Calculated properties

Compound & Symmetry & System & Theory & Shortest Ru-Ru distance (among the unstrained crystal's neighbours, at the highest stress) [Å] & Longest Ru-Ru distance (among the unstrained crystal's neighbours, at the highest stress) [Å] \\
\hline
Ru & P6$_{3}$/mmc & under a constant hydrostatic tension of 2 GPa, in tension along [2-1-10], other stresses relaxed, stress and strain counted from the hydrostatic state & r2SCAN & 2.6 & 3.05 \\